Calculations on initially clean Ge(100)-p(2×2) with buckled dimers after adsorption of 3.1 I atoms per nm² (1.28 nm² cell) with RPBE//r2SCAN+rVV10 (remark: r2SCAN+rVV10 missed its lab check on level shifts) yield a shift of the vacuum level from the unmodified surface (against the potential deep in the slab) of 0.56 eV. With r2SCAN+rVV10, we obtain for initially bare α-quartz SiO2(0001), closed by siloxane bridges, after adsorbing 3.5 HCl per nm² (1.44 nm² cell) (remark: a rebuilt layer, which a real surface needn't reach) a shift of the vacuum level from the unmodified surface (against the potential deep in the slab) of -0.59 eV. Calculations on rearranged bare monoclinic ZrO2(001) after adsorption of 8.4 HF/nm² (1.07 nm² cell) with rev-vdW-DF2//r2SCAN+rVV10 (remark: a rebuilt layer, which a real surface needn't reach) yield a shift of the vacuum level from the unmodified surface (against the potential deep in the slab) of -0.33 eV. Calculations on reconstructed SrO-terminated tetragonal SrTiO3(001) after hydroxylation, with bridging OH on two Sr and lattice OH, in which 1.7 OH per nm² have been replaced by Cl (1.21 nm² cell) with r2SCAN+rVV10 yield a shift of the vacuum level from the unmodified surface (against the potential deep in the slab) of 1.41 eV. Calculations on AlN(0001) with every outermost Al singly capped (OH:H2O = 3:1), after adsorptive uptake of 8.0 HF nm⁻² (1.00 nm² cell) with rev-vdW-DF2//r2SCAN+rVV10 (remark: a rebuilt layer, which a real surface needn't reach; the polar slab has an unscreened field; the starting surface has a lower form) yield a shift of the vacuum level from the unmodified surface (against the potential deep in the slab) of 0.24 eV. Calculations on 0.8 HBr nm⁻² on initially bare hexagonal La2O3(0001) (1.20 nm² cell) with r2SCAN+rVV10 yield a shift of the vacuum level from the unmodified surface (against the potential deep in the slab) of 0.43 eV. Calculations on initially bare GaAs(110), after adsorbing 22.2 F per nm² (1.35 nm² cell) with RPBE//r2SCAN+rVV10 (remark: a rebuilt layer, which a real surface needn't reach; r2SCAN+rVV10 missed its lab check on level shifts) yield a shift of the vacuum level from the unmodified surface (against the potential deep in the slab) of 2.35 eV. With RPBE//r2SCAN+rVV10, we obtain for fluorinated rutile TiO2(110) in a reconstructed form, with terminal F and bridging F, after 3.5 O nm⁻² were each exchanged for 2 F (1.15 nm² cell) (remark: a rebuilt layer, which a real surface needn't reach; sensitive to the slab's thickness) a shift of the vacuum level from the unmodified surface (against the potential deep in the slab) of -0.09 eV. With RPBE//r2SCAN+rVV10, we obtain for initially clean a-InGaZnO4 after O → 2 F exchange at 3.4 O sites per nm² (1.16 nm² cell) (remark: a rebuilt layer, which a real surface needn't reach; one patch of a glass that a learned potential made) a shift of the vacuum level from the unmodified surface (against the potential deep in the slab) of 0.67 eV. Calculations on the hydroxylated MgO(111) surface (13.1 bridging OH per nm²) after substitution of 1.1 OH per nm² with F (0.92 nm² cell) with RPBE//r2SCAN+rVV10 yield a shift of the vacuum level from the unmodified surface (against the potential deep in the slab) of 0.26 eV. Calculations on Si(111) slab with Cl surface coverage of 15.6 atoms per square nanometre, built from the bare (2×2) surface with adatoms and rest atoms (1.53 nm² cell) with r2SCAN+rVV10 (remark: a rebuilt layer, which a real surface needn't reach; this method missed its lab check on level shifts) yield a shift of the vacuum level from the unmodified surface (against the potential deep in the slab) of 1.01 eV.